First-principles data

Calculations on CaSnGeO5 in P-1 with r²SCAN yield a net magnetic moment of 0.00 μB per atom.

Calculations on orthorhombic Ca3Zn in Cmcm with GGA-PBEsol yield a net magnetic moment of 0.00 μB per atom.

With r²SCAN+rVV10, we obtain for rhombohedral Sc2BiAs in R-3m a net magnetic moment of 0.00 μB per atom.

Calculations on tetragonal PtAu in P4/mmm with r²SCAN yield a net magnetic moment of 0.00 μB per atom.

Calculations on orthorhombic Hg2BeTe3 in Cmc21 with r²SCAN+rVV10 yield a net magnetic moment of 0.00 μB per atom.

Calculations on B33 HfNi with r²SCAN yield a net magnetic moment of 0.00 μB per atom.

With optB86b-vdW, we obtain for Ho3SnTe2 in Immm (remark: 4f moments left out) a net magnetic moment of 0.00 μB per atom.

Calculations on cubic Cu7Ge in Fm-3m with r²SCAN yield a net magnetic moment of 0.00 μB per atom.